First-principles data

1. Ti5Fe3 (Cmmm): LDA minimum optical phonon frequency ω_min at the Γ point (imaginary modes negative) 147.7 cm^-1